DFT results

compound  case  theory  remark  Hf 4f7/2 binding energy shift relative to the substrate peak [eV]
bare a-HfO2  Hf atom (in Cl3Hf; bonded to 3 Cl, and to 2 O of the surface) of reacted HfCl4 (split into Cl3Hf (on Hf and O) and Cl (on Hf)), areal coverage of 0.84 per square nanometer  HSE06 ΔSCF on r2SCAN+rVV10 geometries  its lab check passed, but had no case like this; one small patch, and a learned potential made the glass; other products may be lower; less sure for a transition metal in a compound  0.58